Compound & Symmetry & Theory & Remark & Result \\
\hline
Hf4O & Pm-3m & r2SCAN meta-GGA & - & room-temperature resistivity 22.0 μΩ-cm \\
CsHS & P21/m & r2SCAN meta-GGA & doubtful: two programs disagree under PBEsol & lowest optical phonon frequency at Γ (imaginary shown as negative) 21.67 1/cm \\
tetragonal Cd₄SSeTe₂ & I4̄2m, No. 121 & PBEsol+D3(BJ)+U & - & electron band mass 0.06 m0 \\
cubic RhAuCu₄ & F4̄3m, No. 216 & HSE06 hybrid DFT & - & E_form 0.05 eV per atom \\